{"formula": "trigonal C4H8CdF4MoN2O4", "sg": "P3221", "xc": "r2SCAN+rVV10", "electron density of states mass [m_e]": 20, "effective density of conduction states at 300 K [per cm³]": 2.2e+21, "distance to the next conduction band [eV]": 0.00, "hole mass [m_e]": 3.1, "hole density of states mass [m_e]": 2.7, "effective density of valence states at 300 K [per cm³]": 1.1e+20}
{"formula": "hexagonal As2Ba2Cd2O", "sg": "P63/mmc", "xc": "r2SCAN+rVV10", "electron density of states mass [m_e]": 0.085, "effective density of conduction states at 300 K [per cm³]": 6.2e+17, "distance to the next conduction band [eV]": 0.41, "hole mass [m_e]": 0.40, "hole density of states mass [m_e]": 0.78, "effective density of valence states at 300 K [per cm³]": 1.7e+19}
{"formula": "hexagonal Ba12Cl5F19", "sg": "P-62m", "xc": "r2SCAN", "electron density of states mass [m_e]": 0.70, "effective density of conduction states at 300 K [per cm³]": 1.5e+19, "distance to the next conduction band [eV]": 0.38, "hole mass [m_e]": 13, "hole density of states mass [m_e]": 12, "effective density of valence states at 300 K [per cm³]": 1e+21}
{"formula": "Na3Tl(TeO3)2", "sg": "P-3", "xc": "r2SCAN", "electron density of states mass [m_e]": 3.6, "effective density of conduction states at 300 K [per cm³]": 1.7e+20, "distance to the next conduction band [eV]": 0.85, "hole mass [m_e]": 3.0, "hole density of states mass [m_e]": 4.0, "effective density of valence states at 300 K [per cm³]": 2e+20}
{"formula": "TlPd2S3", "sg": "P-3m1", "xc": "r2SCAN", "electron density of states mass [m_e]": 1.6, "effective density of conduction states at 300 K [per cm³]": 4.9e+19, "distance to the next conduction band [eV]": 0.30, "hole mass [m_e]": 0.54, "hole density of states mass [m_e]": 1.8, "effective density of valence states at 300 K [per cm³]": 6.1e+19}
{"formula": "monoclinic C18H8F2S2", "sg": "P21/c", "xc": "r2SCAN+rVV10", "electron density of states mass [m_e]": 4.2, "effective density of conduction states at 300 K [per cm³]": 2.2e+20, "distance to the next conduction band [eV]": 0.00, "hole mass [m_e]": 5.1, "hole density of states mass [m_e]": 3.9, "effective density of valence states at 300 K [per cm³]": 1.9e+20}
{"formula": "triclinic O4PbRb4", "sg": "P-1", "xc": "r2SCAN", "electron density of states mass [m_e]": 0.52, "effective density of conduction states at 300 K [per cm³]": 9.5e+18, "distance to the next conduction band [eV]": 0.98, "hole mass [m_e]": 10, "hole density of states mass [m_e]": 7.7, "effective density of valence states at 300 K [per cm³]": 5.3e+20}
{"formula": "NaSbBr2F4", "sg": "P42/m", "xc": "r2SCAN", "electron density of states mass [m_e]": 0.86, "effective density of conduction states at 300 K [per cm³]": 2e+19, "distance to the next conduction band [eV]": 0.10, "hole mass [m_e]": 4.0, "hole density of states mass [m_e]": 8.4, "effective density of valence states at 300 K [per cm³]": 6.1e+20}